DFT results

At the DFT-HSE06 level, In$_{2}$SbP in No. 115 shows a theoretical bandgap energy of 0.39 eV.